HSE06 hybrid DFT predicts that the O 1s core level of K2BaMnV2O8 (space group P-3m1) has a binding energy below the valence band edge of 527.49 eV.

HSE06 hybrid DFT gives the inner-shell 2p3/2 electrons of Zn atoms in wurtzite-stannite copper zinc silicon selenide a binding energy below the valence band edge of 1019.08 eV.